compound & symmetry & system & theory & remark & result \\
\hline
AlCCl$_4$CuO & P-1, triclinic & (001) face, 2 Cl termination above CuAlCO, from the bulk band edges & hybrid DFT (HSE06) & - & valence band maximum below the vacuum level 7.82 eV \\
AgCuS & Cmcm, orthorhombic & $\mathrm{S_{i}}$ center, under the most favorable growth conditions for the defect & r2SCAN with HSE06 band edges & further charges may be stable & E$_{form}$ (E$_F$ at midgap) 1.26 eV \\
BaSi0.125Ge0.875O3 & P212121 & random alloy & DFT (r2SCAN) & - & mixing energy per atom (ΔE$_{mix}$) 1.2 meV/atom; mixing enthalpy interaction parameter 0.055 eV per shared site; ρ$_{calc}$ 4.94 g/cc; departure of the cell volume from Vegard's law (positive if larger) 0.0 % \\
N$_3$Zr$_4$ & C2/m, monoclinic & - & DFT (r2SCAN) & - & ΔE$_f$ -1.71 eV atom⁻¹ \\
zinc-blende SeZn & - & $\mathrm{Vac_{Se}}$–$\mathrm{Vac_{Zn}}$ pair & DFT (r2SCAN) & - & metastable (−1/−2) defect level above the top of the valence band 1.12 eV \\
cubic GaS$_8$V$_4$ & - & (110) face, S termination above S and V & DFT (r2SCAN) & - & average surface stress (f$_{xx}$ + f$_{yy}$)/2 (positive in tension) -0.2 N/m \\
Ca2GaNbO6 & C2/m & (111) surface, ending in 2 O over O, from the bulk band edges & hybrid DFT (HSE06) & - & valence band maximum below the vacuum level 7.61 eV \\
Cs2O & R-3m & - & hybrid DFT (HSE06) & - & calculated E$_g$ (monolayer) 1.42 eV \\
Sn$_{10}$Y$_{11}$ & I4/mmm, tetragonal & (001) face, 4 Y termination above Sn & DFT (r2SCAN) & - & workfunction 3.08 eV \\
trigonal FOY & - & $\mathrm{Ru_{i}}$ center & DD-RSH-CAM & further charges may be stable & emission FWHM at 300 K for hole capture in charge state +1 0.80 eV \\
PdSbZr & Pnma, orthorhombic & (001) face, Pd termination above Sb & DFT (r2SCAN) & - & outward relaxation of surface Pd atoms relative to the slab center -0.18 Å \\
B$_2$Fe$_2$O$_5$ & P-1, triclinic & (01-1) face, O termination above Fe & r2SCAN+U & - & outward relaxation of surface O atoms relative to the slab center -0.12 Å \\